Computed values

Within HSE06 hybrid DFT, Cl at the C position complexed with a C-on-Si antisite in 4H-carborundum in P6₃mc (4H polytype, charge 0, spin 1/2, on the hexagonal site of C and the quasi-cubic site of Si, about Cs symmetry, nucleus: C with 4 Si at 1.88 to 1.89 Å, 4.4 Å from the atom with the most spin) is found to have a principal ¹³C hyperfine value (smallest in size) of 23.4 MHz, a principal ¹³C hyperfine value (middle in size) of 23.5 MHz, a principal ¹³C hyperfine value (largest in size) of 27.6 MHz and a core-polarization part of the isotropic ¹³C hyperfine coupling of -0.90 MHz.